First-principles data

With GGA-PBEsol, we obtain for Ca2YZn3 in P4/mmm, #123 an electronic DOS in a window of about ±0.2 eV centered on the Fermi energy of 0.726 states/eV per atom, a Hill-averaged shear modulus GH of 26.29 GPa, a Hill-averaged Young's modulus of 65.93 GPa, an elastic stiffness coefficient c11 of 64.72 GPa, an elastic stiffness coefficient c12 of 36.99 GPa and an elastic stiffness coefficient c13 of 32.85 GPa.
Calculations on WMoSi2C4 (11-20) in P3m1, #156 (4.6 Å thick film) with r²SCAN yield an electron affinity (EA) of 4.60 eV.
With r²SCAN, we obtain for Sc4PdGa3 (110) in P4/mmm, #123 (11.7 Å thick film) a work function of 3.90 eV.
With GGA-PBEsol, we obtain for Mg5MnPt6 (001) in Immm, #71 (12.4 Å thick film) (remark: doubtful) an electronic DOS in a window of about ±0.2 eV centered on the Fermi energy of 0.386 states/eV per atom and a spin polarisation of the electronic states near the Fermi level of -10.24 %.